Calculated properties

Li(O2)4 (space group R-3m) was studied in r2SCAN meta-GGA, where its O 2p contribution to N(EF) in states per eV per O atom equals 0.033.